orthorhombic La1 O7 Ta1 Y2 (Cmcm, #63) | DFT (r2SCAN) | vibrational free energy (50 K): 60 meV/atom | vibrational free energy (100 K): 58 meV/atom | vibrational free energy (200 K): 48 meV/atom | vibrational free energy (298 K): 30 meV/atom | vibrational free energy (600 K): -63 meV/atom | vibrational free energy (1000 K): -242 meV/atom